First-principles data

- LaScAl2O6 (Imm2): GW (G0W0@PBE) calculated smallest direct gap 6.032 eV
- YB3O6 (Ibam), -2.4% biaxial strain in the (100) plane: PET-OMat-S (machine-learned potential) energy relative to the unstrained cell 14.71 meV/atom, mean in-plane stress, positive in tension -10.22 GPa
- kalsilite (KAlSiO4) (P6_3): r²SCAN mean electron mass 0.50 m_e
- ScInN2 (R-3m), +1.6% biaxial strain parallel to (0001), zero out-of-plane strain: PW91 energy relative to the unstrained cell 8.720 meV/atom, mean in-plane stress, positive in tension 6.770 GPa
- In2GaP3 (I-4m2), (001) in-plane biaxial strain of -1%: GGA-PBEsol energy relative to the unstrained cell 1.577 meV/atom, mean in-plane stress, positive in tension -1.048 GPa
- Ge2Si9C (P3m1): rev-vdW-DF2 volume 19 Å³/atom
- HfSi3C4 (P3m1): GFN1-xTB (tight binding) (remark: doubtful) hole mass (harmonic mean over directions) 2.367 m_e
- CSi3 (R3m), (0001) in-plane biaxial strain of +1.2%: MACE-MPA-0 (machine-learned potential) volume 15 Å³/atom
- InGaSeTe (R3m), (0001) in-plane biaxial strain of -1%: SevenNet-0+D3(BJ) (machine-learned potential) lowest optical phonon at the zone centre (negative if imaginary) 26.74 cm⁻¹
- TaNb3Si2C6 (P3m1): LDA density of states within about 0.4 eV of the Fermi level 0.387 states/eV per atom
- AgBiV2O7 (C2): PET-OMAD-S (machine-learned potential) shear modulus (Hill average) 21.12 GPa, Young's modulus (Hill average) 56.15 GPa
- Nb2PtCu (P4/mmm): SevenNet-l3i5 (machine-learned potential) (remark: without LO-TO splitting) top optical phonon 238 cm-1